[HSE06-D3(BJ)//r2SCAN+rVV10] fluorine-passivated α-Al₂O₃(0001) with 15.3 fluorine atoms per nm², reaction Al(DME)* + 3 F* → Al vacancy + AlF3(DME)(g) (DME = 1,2-dimethoxyethane) at a top Al atom (originally bonded to 3 O and 3 F), lateral cell area of 1.37 nm² (remark: not checked against measurements; a state may be metastable): desorption energy of the etch product = 2.68 eV
[RPBE//r2SCAN+rVV10] a-HfO₂ with an areal fluorine density of 6.7×10¹⁴ cm⁻², reaction HfCl3* + F* → Hf vacancy + HfFCl3(g) at a top Hf atom (originally bonded to 5 F and 1 O), lateral cell area of 1.19 nm² (remark: not checked against measurements; a state may be metastable; one patch of a glass that a learned potential made; the surface is metastable, as it has a lower form): desorption energy of the etch product = 1.03 eV